{"formula": "MnFeNi", "sg": "I4mm", "xc": "DFT-PBEsol", "remark": "doubtful: the cells may be in different spin or electronic states, so their differences needn't come from the stated change", "net spin moment [μ_B/atom]": 0.2}